Relaxed structures from a DFT study of the Ga vacancy at the Sb core of the 30° Shockley partial in GaSb (F-43m)

They can include metastable forms and reference structures, such as a clean host or a free molecule. Learned potentials proposed many of the starting structures, and made any amorphous part.

The defect in the dipole's cell (Ga287Sb288, charge -3), relaxed in r2SCAN:
575
Lattice="23.1983 -21.2788 1.0439 21.9976 21.2788 -0.9209 0 0 17.3492" pbc="T T T"
Sb 13.526 10.2 -0.387
Ga 31.076 11.084 -0.318
Sb 18.594 6.633 -0.198
Sb 26.127 6.626 -0.165
Ga 21.103 7.51 -0.163
Ga 28.623 7.512 -0.224
Sb 21.084 10.167 -0.177
Sb 28.594 10.161 -0.23
Ga 16.046 11.068 -0.249
Ga 23.59 11.053 -0.172
Sb 16.077 13.73 -0.219
Ga 26.1 14.61 -0.171
Sb 23.701 3.084 -0.079
Ga 18.641 3.975 -0.128
Ga 26.194 3.974 -0.106
Sb 23.6 13.707 -0.134
Ga 18.6 14.605 -0.145
Sb 18.669 17.261 -0.055
Sb 26.15 17.257 -0.091
Ga 16.383 0.436 0.047
Ga 21.196 18.157 -0.031
Sb 13.932 -0.473 0.095
Ga 23.815 0.43 0.051
Ga 13.991 -3.122 0.291
Ga 29.062 -3.094 0.264
Sb 31.693 -7.501 0.435
Sb 34.228 -3.872 0.433
Ga 11.591 -6.762 0.48
Ga 34.211 -6.56 0.535
Sb 11.568 -4.151 0.459
Sb 9.074 -7.57 0.625
Sb 6.783 -0.32 0.626
Ga 6.605 -2.982 0.748
Ga 36.777 -3.033 0.928
Ga 4.34 0.412 1.077
Sb 44.618 -0.456 1.177
Ga 42.143 0.444 1.246
Sb 4.63 3.091 1.334
Ga 7.2 4.013 1.339
Sb 36.94 -0.387 1.405
Sb 7.189 6.668 1.509
Ga 37.324 4.06 1.621
Sb 37.36 6.699 1.654
Ga 9.724 7.508 1.691
Sb 12.338 3.056 1.805
Sb 34.836 3.222 1.823
Ga 32.363 7.572 1.795
Sb 32.343 10.209 1.818
Ga 12.258 11.106 1.755
Sb 10.296 -0.628 1.936
Ga 14.834 3.968 1.948
Sb 14.807 6.635 1.862
Sb 29.888 6.639 1.934
Sb 17.31 10.178 1.934
Ga 27.343 11.051 1.946
Ga 29.946 3.984 2.004
Sb 22.369 6.625 2.014
Ga 17.319 7.516 1.957
Ga 24.87 7.509 2.004
Sb 24.844 10.162 1.992
Ga 19.824 11.056 1.99
Sb 19.844 13.714 2.028
Sb 27.338 13.698 1.976
Ga 22.355 14.601 2.044
Sb 32.52 -0.432 2.13
Sb 19.929 3.09 2.063
Sb 27.461 3.09 2.065
Ga 22.43 3.97 2.076
Sb 22.411 17.255 2.134
Ga 24.922 18.153 2.098
Sb 25.124 -0.454 2.21
Ga 12.667 0.433 2.224
Ga 20.069 0.439 2.236
Ga 27.616 0.436 2.167
Sb 17.581 -0.449 2.269
Sb 20.28 -18.168 2.385
Ga 22.792 -17.279 2.354
Sb 22.852 -14.619 2.436
Ga 25.371 -13.743 2.448
Ga 22.83 -6.645 2.44
Sb 22.764 -3.989 2.367
Ga 17.732 -3.101 2.388
Ga 25.266 -3.107 2.374
Ga 17.858 -13.707 2.494
Sb 17.857 -11.057 2.515
Sb 25.379 -11.079 2.478
Ga 20.358 -10.179 2.473
Ga 27.894 -10.193 2.526
Sb 20.328 -7.525 2.452
Sb 27.879 -7.53 2.497
Ga 15.305 -6.65 2.524
Sb 15.251 -4 2.459
Sb 30.351 -3.977 2.477
Ga 32.861 -3.05 2.529
Ga 12.847 -10.197 2.649
Ga 30.394 -6.638 2.577
Ga 10.313 -3.193 2.588
Sb 32.947 -11.088 2.694
Sb 12.822 -7.556 2.666
Sb 35.48 -7.492 2.742
Ga 34.814 0.708 2.658
Ga 7.827 -6.674 2.805
Sb 7.823 -4.037 2.838
Ga 8.011 0.441 2.88
Ga 38.013 -6.647 2.983
Sb 38.07 -3.985 3.071
Ga 40.621 -3.122 3.166
Sb 3.065 -0.462 3.219
Ga 0.6 0.448 3.289
Sb 40.898 -0.467 3.399
Ga 38.431 0.397 3.502
Sb 8.417 3.048 3.539
Sb 38.547 3.09 3.732
Ga 36.116 7.568 3.841
Ga 10.976 3.857 3.912
Sb 10.99 6.561 3.894
Ga 33.63 4.174 3.984
Sb 33.594 6.78 3.975
Ga 13.503 7.493 4.004
Sb 13.515 10.178 3.952
Ga 31.095 11.07 4.011
Sb 18.593 6.628 4.141
Ga 28.634 7.524 4.108
Sb 28.6 10.173 4.103
Ga 16.035 11.061 4.09
Sb 16.06 13.729 4.124
Sb 16.139 3.088 4.156
Sb 31.21 3.095 4.156
Ga 18.65 3.969 4.214
Ga 26.198 3.973 4.228
Sb 26.139 6.627 4.169
Ga 21.103 7.509 4.176
Sb 21.086 10.166 4.159
Ga 23.594 11.054 4.165
Sb 23.609 13.71 4.2
Ga 18.585 14.599 4.2
Ga 26.115 14.603 4.165
Sb 26.163 17.258 4.241
Ga 31.276 0.414 4.309
Sb 23.706 3.087 4.254
Sb 18.643 17.258 4.297
Ga 21.166 18.153 4.316
Sb 21.38 -0.452 4.39
Sb 28.805 -0.453 4.391
Ga 16.268 0.438 4.415
Ga 23.866 0.435 4.37
Sb 24.023 -18.166 4.52
Ga 26.56 -17.279 4.521
Ga 21.5 -3.105 4.526
Sb 13.766 -0.472 4.504
Ga 19.036 -17.274 4.572
Sb 19.095 -14.615 4.644
Sb 26.613 -14.615 4.629
Ga 21.601 -13.732 4.612
Sb 21.607 -11.072 4.64
Ga 24.116 -10.192 4.642
Sb 24.09 -7.533 4.62
Ga 19.073 -6.644 4.622
Sb 19.009 -3.992 4.552
Sb 26.54 -3.996 4.568
Ga 13.991 -3.119 4.626
Ga 29.046 -3.098 4.609
Ga 29.134 -13.718 4.701
Sb 29.159 -11.053 4.72
Ga 16.608 -10.178 4.695
Sb 16.579 -7.53 4.677
Ga 26.6 -6.653 4.65
Sb 14.119 -11.077 4.782
Ga 31.686 -10.174 4.833
Sb 31.699 -7.495 4.774
Ga 11.543 -6.634 4.828
Sb 11.503 -3.97 4.825
Sb 34.248 -3.872 4.769
Ga 34.22 -6.559 4.871
Sb 9.068 -7.564 4.955
Ga 6.678 -3.13 5.072
Ga 36.82 -3.074 5.245
Sb 6.914 -0.465 5.165
Ga 34.904 0.703 5.172
Ga 4.42 0.434 5.349
Sb 44.516 -0.458 5.554
Ga 42.042 0.447 5.638
Sb 4.606 3.099 5.649
Sb 37.189 -0.456 5.69
Ga 7.158 3.961 5.707
Sb 7.194 6.634 5.824
Ga 37.352 4.065 5.918
Sb 37.37 6.703 5.988
Ga 9.726 7.488 6.026
Sb 34.88 3.202 6.074
Ga 12.253 11.097 6.092
Sb 12.311 3.022 6.185
Sb 14.792 6.614 6.205
Ga 32.357 7.58 6.176
Sb 32.342 10.213 6.174
Ga 14.833 3.942 6.292
Ga 29.936 3.989 6.302
Sb 22.374 6.625 6.349
Sb 29.881 6.643 6.273
Ga 17.31 7.503 6.293
Ga 24.875 7.506 6.337
Sb 17.305 10.167 6.268
Sb 24.843 10.158 6.329
Ga 19.822 11.047 6.325
Ga 27.342 11.039 6.286
Sb 27.33 13.686 6.323
Sb 32.748 -0.373 6.411
Sb 19.94 3.09 6.4
Sb 27.453 3.09 6.405
Ga 22.439 3.97 6.413
Sb 19.846 13.706 6.361
Ga 22.359 14.596 6.378
Ga 24.929 18.155 6.433
Sb 17.63 -0.455 6.549
Ga 20.109 0.439 6.534
Ga 27.567 0.436 6.549
Sb 22.417 17.252 6.46
Sb 25.089 -0.458 6.575
Sb 20.261 -18.165 6.73
Ga 22.777 -17.274 6.698
Sb 22.761 -3.993 6.712
Ga 17.746 -3.108 6.711
Ga 25.262 -3.11 6.716
Ga 12.559 0.411 6.736
Sb 22.842 -14.615 6.779
Ga 17.867 -13.705 6.828
Ga 25.358 -13.73 6.795
Sb 25.377 -11.067 6.82
Ga 20.36 -10.179 6.815
Sb 20.326 -7.526 6.797
Sb 27.887 -7.515 6.839
Ga 15.317 -6.659 6.848
Ga 22.828 -6.648 6.784
Sb 15.265 -4.008 6.783
Sb 30.374 -3.953 6.81
Sb 17.859 -11.056 6.857
Ga 27.893 -10.177 6.876
Sb 12.835 -7.578 6.94
Ga 30.406 -6.62 6.913
Ga 32.89 -3.01 6.852
Sb 32.943 -11.104 7.027
Ga 12.852 -10.215 6.952
Sb 35.471 -7.499 7.083
Ga 10.306 -3.259 7.114
Ga 7.825 -6.715 7.155
Sb 7.814 -4.081 7.236
Ga 38.001 -6.647 7.334
Sb 38.047 -3.982 7.439
Ga 40.593 -3.113 7.52
Sb 3.107 -0.455 7.495
Ga 7.922 0.467 7.463
Ga 0.637 0.447 7.571
Sb 10.282 -0.67 7.727
Sb 40.776 -0.449 7.804
Ga 38.291 0.487 7.945
Sb 8.391 3.075 7.915
Sb 38.52 3.147 8.087
Sb 10.98 6.568 8.242
Ga 36.114 7.572 8.178
Ga 10.975 3.873 8.284
Ga 33.644 4.013 8.295
Sb 33.629 6.67 8.3
Ga 13.5 7.492 8.346
Sb 13.513 10.175 8.289
Sb 28.594 10.157 8.444
Ga 16.037 11.051 8.426
Ga 31.079 11.069 8.35
Sb 16.158 3.083 8.498
Sb 31.175 3.125 8.482
Ga 18.658 3.978 8.548
Sb 18.598 6.634 8.478
Sb 26.128 6.625 8.51
Ga 21.108 7.511 8.512
Ga 28.624 7.509 8.45
Sb 21.085 10.166 8.498
Ga 23.592 11.049 8.503
Sb 16.07 13.718 8.456
Sb 23.597 13.703 8.541
Ga 18.594 14.596 8.531
Ga 26.099 14.592 8.508
Ga 31.401 0.482 8.553
Sb 23.703 3.084 8.596
Ga 26.196 3.973 8.568
Sb 26.126 17.242 8.588
Sb 18.663 17.255 8.62
Ga 21.189 18.153 8.649
Sb 21.331 -0.452 8.745
Sb 28.907 -0.443 8.689
Ga 16.445 0.442 8.727
Ga 23.819 0.43 8.725
Sb 14.002 -0.483 8.808
Sb 24.026 -18.168 8.852
Ga 19.034 -17.27 8.923
Ga 26.558 -17.285 8.876
Sb 18.995 -3.988 8.896
Sb 26.55 -3.986 8.905
Ga 21.488 -3.105 8.866
Ga 29.06 -3.093 8.94
Sb 19.091 -14.611 8.988
Sb 26.614 -14.622 8.96
Ga 29.144 -13.754 9.038
Ga 21.598 -13.731 8.959
Sb 21.61 -11.071 8.982
Ga 16.596 -10.181 9.034
Ga 24.119 -10.19 8.988
Sb 16.563 -7.53 9.022
Sb 24.098 -7.53 8.96
Ga 19.059 -6.643 8.962
Ga 26.608 -6.645 8.992
Ga 14.028 -3.144 8.964
Sb 14.097 -11.059 9.126
Sb 29.162 -11.079 9.053
Sb 31.691 -7.505 9.112
Sb 34.227 -3.874 9.109
Ga 31.684 -10.188 9.17
Ga 11.612 -6.82 9.161
Ga 34.209 -6.563 9.211
Sb 11.62 -4.21 9.166
Sb 9.082 -7.584 9.298
Ga 6.62 -3.135 9.435
Ga 36.775 -3.034 9.604
Sb 6.665 -0.463 9.585
Ga 4.227 0.45 9.743
Sb 44.616 -0.461 9.873
Ga 42.141 0.442 9.93
Sb 4.588 3.098 10.007
Sb 36.938 -0.387 10.081
Ga 7.154 3.947 10.116
Sb 7.186 6.621 10.183
Ga 37.323 4.061 10.298
Sb 37.359 6.699 10.331
Ga 9.719 7.481 10.384
Ga 12.252 11.092 10.431
Sb 12.344 3.033 10.523
Sb 34.835 3.224 10.499
Sb 14.801 6.627 10.542
Ga 32.363 7.572 10.469
Sb 32.343 10.208 10.495
Ga 14.846 3.962 10.628
Sb 29.888 6.639 10.61
Ga 17.316 7.511 10.632
Sb 17.307 10.173 10.609
Ga 27.342 11.044 10.622
Sb 10.332 -0.67 10.657
Sb 19.932 3.09 10.743
Sb 27.46 3.091 10.74
Ga 29.945 3.985 10.679
Sb 22.37 6.624 10.69
Ga 24.871 7.506 10.679
Sb 24.843 10.158 10.668
Ga 19.823 11.053 10.664
Sb 19.843 13.711 10.703
Sb 27.337 13.689 10.657
Ga 22.356 14.598 10.723
Sb 32.519 -0.432 10.804
Ga 27.616 0.437 10.843
Ga 22.433 3.97 10.751
Sb 22.412 17.253 10.809
Ga 24.924 18.151 10.794
Sb 25.124 -0.452 10.886
Ga 12.712 0.414 10.93
Ga 20.081 0.439 10.914
Ga 22.795 -17.28 11.045
Sb 22.764 -3.989 11.045
Sb 17.595 -0.448 10.961
Sb 20.282 -18.169 11.065
Sb 22.851 -14.621 11.118
Ga 25.371 -13.747 11.143
Sb 20.327 -7.524 11.13
Ga 22.829 -6.645 11.118
Ga 17.738 -3.102 11.064
Ga 25.265 -3.105 11.05
Ga 17.858 -13.707 11.171
Sb 17.855 -11.057 11.193
Sb 25.38 -11.083 11.16
Ga 20.356 -10.179 11.151
Ga 27.897 -10.203 11.215
Sb 27.879 -7.537 11.176
Ga 15.308 -6.652 11.2
Sb 15.258 -4.001 11.151
Sb 30.349 -3.978 11.152
Ga 32.86 -3.05 11.204
Ga 12.85 -10.207 11.329
Ga 30.392 -6.639 11.253
Ga 10.337 -3.256 11.277
Ga 34.811 0.71 11.333
Sb 32.941 -11.109 11.367
Sb 12.828 -7.568 11.361
Sb 35.476 -7.503 11.415
Ga 7.835 -6.71 11.484
Sb 7.843 -4.082 11.549
Ga 38.009 -6.654 11.657
Sb 38.067 -3.99 11.745
Ga 8.049 0.356 11.734
Ga 40.619 -3.126 11.843
Sb 3.11 -0.47 11.947
Ga 0.632 0.437 11.977
Sb 40.894 -0.47 12.079
Ga 38.429 0.397 12.178
Sb 8.427 3 12.271
Sb 38.547 3.09 12.409
Ga 36.115 7.57 12.52
Ga 10.986 3.843 12.641
Sb 10.987 6.549 12.582
Sb 13.513 10.174 12.628
Ga 33.628 4.177 12.659
Sb 33.592 6.784 12.652
Ga 13.498 7.489 12.686
Ga 31.095 11.072 12.689
Sb 16.131 3.089 12.845
Sb 31.209 3.096 12.831
Sb 18.59 6.627 12.817
Sb 26.139 6.627 12.845
Ga 21.1 7.507 12.85
Ga 28.633 7.526 12.784
Sb 21.084 10.163 12.834
Sb 28.6 10.173 12.782
Ga 16.033 11.059 12.767
Ga 23.591 11.05 12.84
Sb 16.06 13.727 12.798
Ga 26.113 14.6 12.847
Sb 23.706 3.088 12.931
Ga 18.643 3.968 12.89
Ga 26.197 3.973 12.904
Sb 23.608 13.704 12.876
Ga 18.585 14.598 12.876
Sb 26.174 17.246 12.921
Ga 23.866 0.436 13.048
Ga 31.275 0.414 12.984
Sb 18.646 17.256 12.971
Ga 21.171 18.15 12.995
Sb 21.38 -0.45 13.072
Sb 28.803 -0.452 13.066
Ga 16.256 0.439 13.097
Sb 24.037 -18.174 13.206
Sb 19.006 -3.989 13.234
Sb 26.539 -3.996 13.242
Ga 21.497 -3.104 13.203
Sb 13.756 -0.458 13.229
Ga 19.036 -17.274 13.251
Ga 26.58 -17.303 13.258
Sb 19.095 -14.615 13.321
Sb 26.624 -14.635 13.315
Ga 21.6 -13.732 13.293
Sb 21.606 -11.072 13.317
Ga 24.116 -10.194 13.322
Sb 24.09 -7.534 13.296
Ga 26.599 -6.653 13.325
Ga 19.07 -6.641 13.299
Ga 13.973 -3.106 13.303
Ga 29.046 -3.099 13.283
Ga 29.156 -13.769 13.411
Sb 29.169 -11.089 13.397
Ga 16.605 -10.174 13.372
Sb 16.576 -7.526 13.358
Sb 31.698 -7.502 13.445
Sb 34.247 -3.875 13.441
Sb 14.118 -11.076 13.466
Ga 31.686 -10.182 13.508
Ga 11.537 -6.614 13.511
Ga 34.218 -6.562 13.543
Sb 11.489 -3.952 13.549
Sb 9.069 -7.566 13.647
Ga 6.671 -3.089 13.742
Ga 34.901 0.705 13.847
Ga 36.819 -3.076 13.919
Sb 7.133 -0.511 14.071
Ga 4.604 0.371 14.056
Sb 44.528 -0.461 14.233
Ga 42.053 0.446 14.309
Sb 4.671 3.057 14.349
Sb 37.185 -0.457 14.364
Ga 7.251 3.859 14.55
Sb 7.222 6.566 14.527
Ga 37.35 4.065 14.593
Sb 34.878 3.203 14.748
Sb 37.369 6.703 14.664
Ga 9.726 7.492 14.715
Ga 12.254 11.102 14.766
Sb 12.285 2.993 14.901
Sb 14.789 6.613 14.884
Sb 29.881 6.645 14.948
Ga 32.355 7.586 14.854
Sb 17.306 10.168 14.944
Sb 32.339 10.22 14.855
Ga 14.788 3.936 14.969
Ga 29.936 3.991 14.977
Sb 22.37 6.623 15.025
Ga 17.304 7.503 14.967
Ga 24.871 7.505 15.012
Sb 24.84 10.156 15.004
Ga 19.822 11.048 15
Ga 27.337 11.043 14.963
Sb 19.849 13.706 15.035
Sb 27.333 13.686 15.002
Sb 32.746 -0.374 15.085
Sb 19.933 3.09 15.077
Sb 27.453 3.091 15.08
Ga 22.432 3.969 15.088
Ga 22.361 14.599 15.053
Sb 22.429 17.253 15.134
Ga 24.94 18.167 15.109
Sb 17.614 -0.451 15.233
Ga 20.095 0.438 15.212
Ga 27.567 0.437 15.224
Sb 25.089 -0.457 15.251
Sb 20.267 -18.166 15.404
Ga 22.786 -17.28 15.382
Sb 22.76 -3.99 15.387
Ga 17.729 -3.104 15.388
Ga 25.26 -3.109 15.39
Ga 12.334 0.317 15.41
Sb 22.847 -14.619 15.454
Ga 17.865 -13.703 15.503
Ga 25.367 -13.74 15.478
Sb 17.857 -11.054 15.532
Sb 25.381 -11.075 15.493
Ga 20.358 -10.177 15.49
Ga 27.898 -10.185 15.542
Sb 20.324 -7.523 15.472
Sb 27.888 -7.52 15.507
Ga 15.307 -6.646 15.525
Ga 22.826 -6.646 15.458
Sb 15.247 -3.996 15.465
Sb 30.374 -3.955 15.483
Ga 32.89 -3.011 15.525
Ga 12.846 -10.2 15.631
Sb 12.825 -7.563 15.624
Ga 30.407 -6.623 15.585
Sb 32.946 -11.101 15.699
Sb 35.473 -7.495 15.755
Ga 7.819 -6.681 15.837
Ga 10.256 -3.063 15.798
Sb 7.803 -4.065 15.92
Ga 38.003 -6.644 16.008
Sb 38.049 -3.98 16.112
Ga 40.596 -3.112 16.193
Sb 3.154 -0.451 16.17
Ga 0.68 0.442 16.233
Sb 9.886 -0.462 16.3
Sb 40.777 -0.448 16.471
Ga 38.291 0.487 16.616
Sb 8.457 2.826 16.707
Sb 38.52 3.146 16.759
Ga 10.876 3.926 16.945
Sb 11.009 6.606 16.916
Ga 36.113 7.575 16.852
Ga 33.643 4.014 16.97
Sb 33.628 6.67 16.975
Ga 13.511 7.524 17.02
Ga 31.402 0.481 17.228
Sb 16.141 3.083 17.167
Sb 31.175 3.125 17.156
Sb 21.326 -0.451 17.419
Sb 28.908 -0.444 17.363
Sb 24.045 -18.172 17.526
Ga 21.483 -3.104 17.54
Ga 19.033 -17.27 17.593
Ga 26.589 -17.313 17.554
Sb 26.63 -14.639 17.633
Ga 21.599 -13.731 17.629
Sb 24.098 -7.529 17.631
Ga 19.055 -6.64 17.637
Sb 18.989 -3.986 17.569
Sb 26.551 -3.986 17.577
Sb 19.091 -14.611 17.66
Ga 29.156 -13.749 17.7
Sb 21.611 -11.071 17.653
Sb 29.165 -11.076 17.719
Ga 16.594 -10.177 17.708
Ga 24.12 -10.189 17.656
Sb 16.559 -7.526 17.693
Ga 26.609 -6.645 17.659
Sb 14.094 -11.055 17.799
Ga 31.686 -10.183 17.84
